Simulation summary

r2SCAN with semicore states predicts that an O atom (bonded to 2 In and 2 Zn at 2.03 to 2.23 Å) in a-In–Ga–Zn–O with cation ratio In:Ga:Zn = 3:2:1 (pristine structure from quench run 5) (remark: such values missed their lab check; a learned potential made the glass) has a NQCC C_Q for ¹⁷O of -3.48 MHz. r2SCAN with semicore states gives an O atom (bonded to 2 Ga and 1 Zn at 1.83 to 1.93 Å) in a-In–Ga–Zn–O with cation ratio In:Ga:Zn = 1:2:1 (pristine structure from quench run 7) (remark: such values missed their lab check; a learned potential made the glass) a NQCC C_Q for ¹⁷O of 5.66 MHz. r2SCAN with semicore states gives an O atom (bonded to 2 In, 1 Ga and 1 Zn at 1.86 to 2.22 Å) in a-In–Ga–Zn–O with cation ratio In:Ga:Zn = 3:1:1 (pristine structure from quench run 6) (remark: such values missed their lab check; a learned potential made the glass) a NQCC C_Q for ¹⁷O of -1.97 MHz. HSE06 on r2SCAN geometries gives an O atom (bonded to 3 Ga; 3.43 Å from the defect) at an O vacancy holding two H (charge +2; as one H on metal and a hydroxyl; the missing O was bonded to 2 In and 2 Ga; nearest metals Ga at 1.9 Å, Ga at 2.4 Å, In at 2.5 Å, In at 3.0 Å and In at 3.4 Å) in a-In–Ga–Zn–O with cation ratio In:Ga:Zn = 2:3:1 (remark: such values missed their lab check; a learned potential made the glass) a NQCC C_Q for ¹⁷O of 4.56 MHz. LAK on r2SCAN geometries gives an O atom (bonded to 2 In and 1 Ga; to 2 In, 1 Ga and 1 Zn without the defect; 3.21 Å from the defect) at an O vacancy (charge +2; the missing O was bonded to 2 Ga and 1 Zn; nearest metals Ga at 2.2 Å, Zn at 2.5 Å, Ga at 2.9 Å, Ga at 3.0 Å and Ga at 3.2 Å) in amorphous In-Ga-Zn oxide (In:Ga:Zn = 1:4:1) (remark: such values missed their lab check; a learned potential made the glass; includes a lasting rearrangement of the glass) a NQCC C_Q for ¹⁷O of 3.51 MHz. LAK on r2SCAN geometries gives an O atom (bonded to 3 Ga at 1.81 to 1.95 Å) in amorphous Ga2O3 (defect-free, quenched sample 7) (remark: such values missed their lab check; a learned potential made the glass) a NQCC C_Q for ¹⁷O of 5.41 MHz. HSE06 on r2SCAN geometries gives an O atom (neighbours Ga at 1.85 Å (which has 4 O), Zn at 1.92 Å (5 O), In at 2.04 Å (5 O); 3.28 Å from the defect) at an O vacancy (charge 0; the missing O was bonded to 1 In, 1 Ga and 2 Zn; nearest metals Ga at 1.6 Å, In at 1.6 Å, Zn at 2.7 Å, Zn at 2.9 Å and Ga at 3.1 Å) in a-In–Ga–Zn–O with cation ratio In:Ga:Zn = 1:1:2 (remark: such values missed their lab check; a learned potential made the glass) a NQCC C_Q for ¹⁷O of 5.72 MHz and a quadrupolar asymmetry of 0.19. LAK on r2SCAN geometries predicts that an O atom (bonded to 2 Ga and 1 Zn; 3.59 Å from the defect) at interstitial H (charge -1; as H on metal; nearest metals Zn at 1.7 Å, Ga at 1.7 Å, Zn at 2.8 Å, Ga at 3.1 Å and Ga at 3.1 Å) in amorphous Ga-Zn oxide (Ga:Zn = 5:1) (remark: such values missed their lab check; a learned potential made the glass; usually not the lowest form at this charge) has a NQCC C_Q for ¹⁷O of 4.89 MHz. r2SCAN gives an O atom (bonded to 2 In and 1 Zn; to 2 In and 2 Zn without the defect; 3.11 Å from the defect) at an O vacancy (charge +2; the missing O was bonded to 3 In; nearest metals In at 2.3 Å, In at 2.3 Å, In at 2.4 Å, Zn at 3.1 Å and In at 3.6 Å) in amorphous In-Zn oxide (In:Zn = 2:1) (remark: such values missed their lab check; a learned potential made the glass) a NQCC C_Q for ¹⁷O of 3.64 MHz and a quadrupolar asymmetry of 0.79. HSE06 on r2SCAN geometries gives an O atom (bonded to 3 Ga; 3.19 Å from the defect) at an O vacancy (charge +2; the missing O was bonded to 1 In and 2 Ga; nearest metals Ga at 2.1 Å, Ga at 2.4 Å, In at 2.5 Å, Ga at 3.6 Å and Ga at 3.6 Å) in amorphous ternary oxide containing indium and gallium in a mole ratio of 1 to 5 (remark: such values missed their lab check; a learned potential made the glass; includes a lasting rearrangement of the glass; the sign means little, as η is near 1) a NQCC C_Q for ¹⁷O of 5.37 MHz. r2SCAN predicts that an O atom (bonded to 1 In and 3 Zn; 3.12 Å from the defect) at an O vacancy holding two H (charge 0; as two H on metals; the missing O was bonded to 2 In and 2 Zn; nearest metals In at 2.0 Å, Zn at 2.0 Å, Zn at 2.2 Å, In at 2.7 Å and Ga at 3.3 Å) in amorphous InGaZnO4 (cooled at 3 K/ps) (remark: such values missed their lab check; a learned potential made the glass; the sign means little, as η is near 1) has a NQCC C_Q for ¹⁷O of -2.53 MHz and a quadrupolar asymmetry of 0.98. r2SCAN gives an O atom (bonded to 2 In and 2 Zn; 3.99 Å from the defect) at interstitial H (charge +1; as a hydroxyl; nearest metals Zn at 2.5 Å, Zn at 2.5 Å, Zn at 2.7 Å, Zn at 2.7 Å and In at 2.8 Å) in amorphous In-Zn oxide (In:Zn = 1:2) (remark: such values missed their lab check; a learned potential made the glass) a NQCC C_Q for ¹⁷O of 2.50 MHz and a quadrupolar asymmetry of 0.64. HSE06 on r2SCAN geometries gives an O atom (bonded to 1 In, 1 Ga and 1 Zn; 1.68 Å from the defect) at interstitial H (charge +1; as a hydroxyl; nearest metals Ga at 2.3 Å, In at 2.5 Å, Ga at 2.8 Å, In at 2.9 Å and Zn at 3.0 Å) in amorphous In-Ga-Zn oxide (In:Ga:Zn = 5:1:3) (remark: such values missed their lab check; a learned potential made the glass; includes a lasting rearrangement of the glass) a NQCC C_Q for ¹⁷O of 3.02 MHz. HSE06 on r2SCAN geometries predicts that an O atom (bonded to 3 In and 1 Ga; 2.95 Å from the defect) at an O vacancy (charge 0; the missing O was bonded to 4 In; nearest metals In at 1.7 Å, In at 2.3 Å, In at 2.6 Å, In at 2.7 Å and Ga at 2.9 Å) in amorphous ternary oxide containing indium and gallium in a mole ratio of 3 to 1 (remark: such values missed their lab check; a learned potential made the glass; it may ionize in a larger cell) has a NQCC C_Q for ¹⁷O of -3.27 MHz. LAK on r2SCAN geometries gives an O atom (bonded to 3 In and 1 Zn; 3.11 Å from the defect) at an O vacancy (charge +2; the missing O was bonded to 2 In and 1 Zn; nearest metals Zn at 2.1 Å, In at 2.4 Å, In at 2.8 Å, Zn at 3.1 Å and Zn at 3.1 Å) in a-In–Ga–Zn–O with cation ratio In:Ga:Zn = 2:1:3 (remark: such values missed their lab check; a learned potential made the glass; includes a lasting rearrangement of the glass) a NQCC C_Q for ¹⁷O of 1.95 MHz. r2SCAN with semicore states predicts that an O atom (bonded to 1 Ga and 3 Zn at 1.90 to 2.03 Å) in amorphous ternary oxide containing gallium and zinc in a mole ratio of 1 to 5 (pristine structure from quench run 6) (remark: such values missed their lab check; a learned potential made the glass) has a NQCC C_Q for ¹⁷O of 1.84 MHz. HSE06 on r2SCAN geometries predicts that an O atom (bonded to 4 Zn; 3.99 Å from the defect) at interstitial H (charge -1; as H on metal; nearest metals Zn at 1.6 Å, Zn at 1.7 Å, Ga at 2.5 Å, Zn at 2.9 Å and Zn at 2.9 Å) in amorphous ternary oxide containing gallium and zinc in a mole ratio of 1 to 2 (remark: such values missed their lab check; a learned potential made the glass; usually not the lowest form at this charge; includes a lasting rearrangement of the glass) has a NQCC C_Q for ¹⁷O of 2.55 MHz. HSE06 on r2SCAN geometries predicts that an O atom (bonded to 2 In and 2 Zn; 2.92 Å from the defect) at an O vacancy with one H 2.6 Å away (charge -1; as H on metal; the missing O was bonded to 1 In, 1 Ga and 2 Zn; the metals nearest to the vacant site are Ga at 1.6 Å, In at 1.7 Å, Zn at 2.2 Å, Zn at 2.3 Å and Zn at 3.6 Å) in a-In–Ga–Zn–O with cation ratio In:Ga:Zn = 2:1:1 (remark: such values missed their lab check; a learned potential made the glass; metals trap two of the electrons, and in HSE06 such forms are almost never as stable as charge +1) has a NQCC C_Q for ¹⁷O of 2.46 MHz. r2SCAN predicts that an O atom (bonded to 4 In; 2.74 Å from the defect) at an O vacancy (charge 0; the missing O was bonded to 4 In; nearest metals In at 1.9 Å, In at 2.1 Å, In at 2.3 Å, In at 2.8 Å and In at 3.9 Å) in amorphous form of In2O3 (remark: such values missed their lab check; a learned potential made the glass; the structure isn't a minimum in HSE06; it may ionize in a larger cell) has a NQCC C_Q for ¹⁷O of 2.40 MHz and a quadrupolar asymmetry of 0.28. HSE06 on r2SCAN geometries predicts that an O atom (bonded to 1 Ga and 3 Zn; 3.24 Å from the defect) at an O vacancy (charge 0; the missing O was bonded to 4 Zn; nearest metals Zn at 1.6 Å, Zn at 1.7 Å, Zn at 1.8 Å, Zn at 1.8 Å and Ga at 3.5 Å) in a-In–Ga–Zn–O with cation ratio In:Ga:Zn = 1:1:4 (remark: such values missed their lab check; a learned potential made the glass) has a NQCC C_Q for ¹⁷O of 3.07 MHz. LAK on r2SCAN geometries gives an O atom (bonded to 3 In at 2.09 to 2.13 Å) (the higher in coupling of 2 such) in amorphous ternary oxide containing indium and zinc in a mole ratio of 5 to 1 (pristine structure from quench run 6) (remark: such values missed their lab check; a learned potential made the glass) a NQCC C_Q for ¹⁷O of 5.21 MHz. r2SCAN predicts that an O atom (bonded to 2 In and 2 Zn; 3.66 Å from the defect) at interstitial H (charge -1; as a hydroxyl; nearest metals Zn at 2.4 Å, Zn at 2.5 Å, In at 2.7 Å, In at 2.9 Å and In at 3.0 Å) in a-In–Ga–Zn–O with cation ratio In:Ga:Zn = 2:1:2 (remark: such values missed their lab check; a learned potential made the glass; it may ionize in a larger cell; metals trap two of the electrons, and in HSE06 such forms are almost never as stable as charge +1; includes a lasting rearrangement of the glass) has a NQCC C_Q for ¹⁷O of 2.61 MHz and a quadrupolar asymmetry of 0.83. LAK on r2SCAN geometries gives an O atom (bonded to 1 Ga and 3 Zn; to 1 Ga and 2 Zn without the defect; 3.19 Å from the defect) at interstitial H (charge +1; as a hydroxyl; nearest metals Zn at 2.4 Å, Zn at 2.4 Å, Zn at 2.6 Å, Ga at 2.8 Å and Zn at 2.8 Å) in amorphous In-Ga-Zn oxide (In:Ga:Zn = 1:3:6) (remark: such values missed their lab check; a learned potential made the glass; includes a lasting rearrangement of the glass) a NQCC C_Q for ¹⁷O of -2.95 MHz. HSE06 on r2SCAN geometries predicts that an O atom (bonded to 2 In, 1 Ga and 1 Zn; 3.03 Å from the defect) at an O vacancy (charge 0; the missing O was bonded to 2 In and 1 Ga; nearest metals In at 1.7 Å, Ga at 1.8 Å, In at 2.6 Å, Zn at 3.7 Å and Ga at 3.8 Å) in a-In–Ga–Zn–O with cation ratio In:Ga:Zn = 10:1:1 (remark: such values missed their lab check; a learned potential made the glass) has a NQCC C_Q for ¹⁷O of -1.73 MHz. HSE06 on r2SCAN geometries predicts that an O atom (bonded to 1 In and 4 Zn; to 1 In and 3 Zn without the defect; 2.89 Å from the defect) at interstitial H (charge -1; as H on metal; nearest metals Zn at 1.6 Å, In at 2.0 Å, Zn at 2.7 Å, Zn at 2.8 Å and Zn at 3.1 Å) in amorphous In-Ga-Zn oxide (In:Ga:Zn = 4:2:3) (remark: such values missed their lab check; a learned potential made the glass; usually not the lowest form at this charge; includes a lasting rearrangement of the glass) has a NQCC C_Q for ¹⁷O of 1.00 MHz. r2SCAN predicts that an O atom (of a hydroxyl; neighbours Ga at 1.95 Å (which has 5 O), In at 2.16 Å (5 O); H at 0.975 Å; 0.98 Å from the defect) at interstitial H (charge +1; as a hydroxyl; nearest metals Ga at 2.4 Å, Ga at 2.4 Å, In at 2.8 Å, In at 2.9 Å and Ga at 3.0 Å) in amorphous ternary oxide containing indium and gallium in a mole ratio of 1 to 1 (remark: such values missed their lab check; a learned potential made the glass; includes a lasting rearrangement of the glass) has a NQCC C_Q for ¹⁷O of -4.92 MHz and a quadrupolar asymmetry of 0.85. r2SCAN predicts that an O atom (bonded to 1 In and 2 Ga; 2.66 Å from the defect) at an O vacancy (charge 0; the missing O was bonded to 3 Ga; nearest metals Ga at 1.5 Å, In at 2.2 Å, Ga at 2.8 Å, Ga at 2.9 Å and Ga at 3.4 Å) in amorphous ternary oxide containing indium and gallium in a mole ratio of 1 to 2 (remark: such values missed their lab check; a learned potential made the glass) has a NQCC C_Q for ¹⁷O of 4.88 MHz and a quadrupolar asymmetry of 0.83. HSE06 on r2SCAN geometries predicts that an O atom (bonded to 2 Ga and 1 Zn; 2.81 Å from the defect) at an O vacancy (charge +2; the missing O was bonded to 2 Ga and 1 Zn; nearest metals Ga at 2.0 Å, Ga at 2.1 Å, Zn at 2.1 Å, Ga at 2.2 Å and Ga at 3.2 Å) in amorphous ternary oxide containing gallium and zinc in a mole ratio of 1 to 1 (remark: such values missed their lab check; a learned potential made the glass; includes a lasting rearrangement of the glass) has a NQCC C_Q for ¹⁷O of 5.37 MHz. HSE06 on r2SCAN geometries predicts that an O atom (bonded to 2 In and 1 Ga; 3.83 Å from the defect) at an O vacancy (charge +2; the missing O was bonded to 2 In and 1 Ga; nearest metals Ga at 2.1 Å, In at 2.3 Å, In at 2.4 Å, In at 3.4 Å and In at 3.6 Å) in amorphous ternary oxide containing indium and gallium in a mole ratio of 2 to 1 (remark: such values missed their lab check; a learned potential made the glass) has a NQCC C_Q for ¹⁷O of 4.71 MHz. r2SCAN with semicore states predicts that an O atom (bonded to 1 In, 1 Ga and 1 Zn at 1.82 to 2.10 Å) in amorphous In-Ga-Zn oxide (In:Ga:Zn = 5:1:6) (defect-free, quenched sample 7) (remark: such values missed their lab check; a learned potential made the glass) has a NQCC C_Q for ¹⁷O of 4.20 MHz. LAK on r2SCAN geometries gives an O atom (bonded to 1 In, 1 Ga and 1 Zn at 1.82 to 2.10 Å) in a-In–Ga–Zn–O with cation ratio In:Ga:Zn = 4:1:1 (pristine structure from quench run 7) (remark: such values missed their lab check; a learned potential made the glass) a NQCC C_Q for ¹⁷O of 5.13 MHz. r2SCAN gives an O atom (bonded to 1 In and 3 Zn; 2.95 Å from the defect) at an O vacancy with one H 3.7 Å away (charge -1; as H on metal; the missing O was bonded to 4 Zn; the metals nearest to the vacant site are Zn at 1.3 Å, Zn at 1.7 Å, Zn at 1.7 Å, Zn at 2.8 Å and In at 3.3 Å) in amorphous ternary oxide containing indium and zinc in a mole ratio of 1 to 3 (remark: such values missed their lab check; a learned potential made the glass; it may ionize in a larger cell; metals trap two of the electrons, and in HSE06 such forms are almost never as stable as charge +1; includes a lasting rearrangement of the glass) a NQCC C_Q for ¹⁷O of -1.40 MHz and a quadrupolar asymmetry of 0.88.